Simulation summary

Q: What does r2SCAN+rVV10 give for the reaction Ge-S + H2S → Ge-SH + H-S of one molecule with one Ge-S bond in amorphous phase of GeS₂ (at one 2.14 Å bond picked for a low transition state, with the attacked Ge bonded to 3 S, and the leaving S to 2 Ge at an angle of 100° to the bond, in the product) (remark: a learned potential made the glass; the attacked bond doesn't fully break)?
A: The net charge on the attacked Ge by Bader partitioning is 1.38 e, the net atomic charge of the leaving S from Bader analysis is -0.32 e, the Bader charge of the sulfur from the molecule is -0.43 e and the Bader effective charge of the H atom that undergoes transfer is 0.05 e.

Task: estimate the r2SCAN+rVV10 result for the reaction Ge-Se + HF → Ge-F + H-Se of one molecule with one Ge-Se bond in amorphous GeSe (at one 2.4 Å bond picked as typical, with the attacked Ge bonded to 2 Se and 2 Ge, and the leaving Se to 2 Ge at an angle of 96° to the bond, with the molecule beside it, before it reacts) (remark: a learned potential made the glass).
Answer: net charge on the attacked Ge by Bader partitioning 0.44 e, net atomic charge of the leaving Se from Bader analysis -0.50 e, Bader charge of the fluorine from the molecule -0.80 e and Bader effective charge of the H atom that undergoes transfer 0.68 e

Task: estimate the r2SCAN+rVV10 result for the reaction Ge-Se + NH3 → Ge-NH2 + H-Se of one molecule with one Ge-Se bond in amorphous phase of GeSe₂ (at one 2.4 Å bond picked as typical, with the attacked Ge bonded to 4 Se, and the leaving Se to 2 Ge at an angle of 101° to the bond, in the product) (remark: a learned potential made the glass).
Answer: net charge on the attacked Ge by Bader partitioning 1.30 e, net atomic charge of the leaving Se from Bader analysis -0.24 e, Bader charge of the nitrogen from the molecule -1.34 e and Bader effective charge of the H atom that undergoes transfer -0.02 e

Task: estimate the r2SCAN+rVV10 result for the reaction Ge-O + HBr → Ge-Br + H-O of one molecule with one Ge-O bond in amorphous phase of GeO₂ (at one 1.74 Å bond picked for a low transition state, with the attacked Ge bonded to 4 O, and the leaving O to 2 Ge at an angle of 131° to the bond, at the transition state) (remark: a learned potential made the glass; the attacked bond doesn't fully break; a higher saddle may lie on the way).
Answer: net charge on the attacked Ge by Bader partitioning 2.49 e, net atomic charge of the leaving O from Bader analysis -1.26 e, Bader charge of the bromine from the molecule -0.50 e and Bader effective charge of the H atom that undergoes transfer 0.49 e